Calculated properties

## TiVO4 [I-4m2], (100) surface plane, 5.6 Å film
r²SCAN results
remark: doubtful
electron affinity χ: 4.80 eV

## In3AsSb2 [Imm2], (010) surface, 20.3 Å film
HSE06 results
electron affinity χ: 4.21 eV

## YNbO4 [P2/c], (001) surface plane, 10.6 Å film
PBE0@PBE results
electron affinity χ: 2.60 eV

## orthorhombic tridymite (SiO2) [C2221], (110) surface, 13.1 Å film
PBEsol results
electron affinity χ: 4.85 eV
measured: SiO2 (phase not stated): electron affinity = 0.9 eV

## AuGaTe2 [P3m1], (11-20) surface plane, 8.8 Å film
optB88-vdW results
electron affinity χ: 4.30 eV

## In2SeS [R3m], 2D sheet, 2 layers
PBE0@PBE results
remark: doubtful
electron affinity χ: 4.35 eV

## InTe [R3m], sheet, 2 layers
HSE06@PBE results
electron affinity χ: 3.82 eV

## BiSbSeTe2 [C2/m], 2D sheet, 2 layers
PBE0@PBE results
electron affinity χ: 4.11 eV

## karrooite (MgTi2O5) [Cmcm], (001) surface, 5.1 Å film
RPBE results
electron affinity χ: 3.23 eV

## ZnSiSb2 [R3m], (11-20) surface, 4.3 Å film
r²SCAN+SOC results
electron affinity χ: 4.42 eV

## Ag2Na2OTe [Cmm2], (100) surface, 16.3 Å film
PBE results
electron affinity χ: 2.65 eV

## SnSi5 [P3m1], (11-20) surface plane, 7.9 Å film, hydrogen-capped
HSEsol results
electron affinity χ: 3.38 eV

## GaAl2P3 [Imm2], (010) surface plane, 5.8 Å film
PBE results
electron affinity χ: 4.91 eV

## HfSSe [P-3m1], 2D sheet, 3 layers
PBE+D3(BJ) results
electron affinity χ: 5.08 eV

## wurtzite InP [P63mc], (10-10) surface, 10.8 Å film
r²SCAN+SOC results
electron affinity χ: 3.99 eV
measured: InP (F-43m): electron affinity = 4.35 eV

## rhombohedral Sb2Te3 [R-3m], 2D sheet, 3 layers
r²SCAN+D3(BJ) results
electron affinity χ: 4.25 eV